Simulation summary

Task: estimate the r2SCAN+rVV10 result for PdUSe4 (space group P2/m).
Answer: closest Pd–Se contact distance 2.58 Å and closest U–Se contact distance 2.72 Å

Task: estimate the r2SCAN result for orthorhombic CePd2Al intermetallic (space group No. 62).
Answer: atomic volume 19.5 A^3/atom

Q: What does r2SCAN give for orthorhombic Sc6OsZn5 intermetallic (space group No. 65)?
A: The closest Sc–Os contact distance is 2.79 Å and the closest Sc–Zn contact distance is 2.82 Å.

Task: estimate the r2SCAN result for Sr2InGe (space group P21/m).
Answer: enthalpy of formation -0.64 eV atom⁻¹

Q: What does r2SCAN give for cubic MgPdPtZn intermetallic (space group No. 216)?
A: The imaginary part of the dielectric constant due to interband transitions at 0.5 eV is 66, the imaginary part of the dielectric constant due to interband transitions at 0.75 eV is 39, the imaginary part of the dielectric constant due to interband transitions at 1 eV is 14, the imaginary part of the dielectric constant due to interband transitions at 1.25 eV is 10, the imaginary part of the dielectric constant due to interband transitions at 1.5 eV is 10 and the imaginary part of the dielectric constant due to interband transitions at 2 eV is 11.

Q: What does r2SCAN give for orthorhombic Sc8IrAl2 intermetallic (space group No. 71)?
A: The net spin moment μS from a spin-orbit calculation is 3.50 μB per formula unit.

Q: What does r2SCAN give for rhombohedral sodium yttrium palladium oxide (Na3Y3PdO8) (space group No. 166)?
A: The computed minimum direct band gap is 1.87 eV.

Task: estimate the r2SCAN result for orthorhombic FeRhPt2 intermetallic (space group No. 65).
Answer: mean Bader charge on iron atoms 0.87 e, mean Bader charge on rhodium atoms 0.07 e and mean Bader charge on platinum atoms -0.47 e

Task: estimate the r2SCAN+rVV10 result for monoclinic strontium copper thorium selenide (SrCuThSe4) (space group No. 11).
Answer: EFG tensor eigenvalue Vzz for Sr 2.01 ×10²¹ V/m², electric field gradient asymmetry η at the strontium nucleus 0.25, absolute value of the nuclear quadrupole coupling constant of strontium 14.8 MHz, highest-frequency Sr NQR line 2.45 MHz, EFG tensor eigenvalue Vzz for Cu -3.86 ×10²¹ V/m² and electric field gradient asymmetry η at the copper nucleus 0.95

Q: What does r2SCAN give for tetragonal Ir5In2Sn5 intermetallic (space group No. 107)?
A: The Fermi-level density of states is 0.54 per eV per atom.

Task: estimate the r2SCAN result for orthorhombic BaPd3Sn intermetallic (space group No. 74).
Answer: atomic volume 24.1 A^3/atom

Q: What does r2SCAN+U give for rhombohedral NiSnO3 (nickel stannate) (space group No. 161)?
A: The energy separation to the next valence band of the same spin is 0.00 eV.

Task: estimate the r2SCAN+U result for andradite (Ca3Fe2O12Si3).
Answer: mean Bader atomic volume of calcium 11.1 Å³, mean Bader atomic volume of iron 7.5 Å³, mean Bader atomic volume of silicon 2.9 Å³ and mean Bader atomic volume of oxygen 13.6 Å³

Task: estimate the r2SCAN result for monoclinic nickel ruthenium selenide (NiRuSe4) (space group No. 14).
Answer: enthalpy of formation -0.42 eV atom⁻¹

Task: estimate the r2SCAN result for monoclinic rubidium iridium oxide (Rb5IrO6) (space group No. 12).
Answer: enthalpy of formation -1.28 eV atom⁻¹

Q: What does r2SCAN give for rhombohedral calcium niobium oxide (Ca3NbO6) (space group No. 148)?
A: The d ln μ/d ln V of the magnetic moment μ is 0.19 and the bulk modulus under hydrostatic loading is 109 GPa.